According to DFT (PBE), Cd3STe2 (Cm, no. 8) (at 0.5 GPa) has a volume of 32.3 Å³ per atom.
At the PBE+D3(BJ) level, Re2Se3Te (P3m1) shows an energy of formation of -0.01 eV per atom.
At the DFT (PBEsol) level, antiperovskite Cr3GaN (uniaxially strained by +3% along [111]) shows a volume of 10.9 Å³ per atom.
According to DFT (PBE), Li2Br3 (R-3c, no. 167) has a volume of 24.2 Å³ per atom.